## VW8Mo4 in R-3m
DFT-r2SCAN results
ρλ along the worst axis: 11.2 ×10⁻¹⁶ Ω m²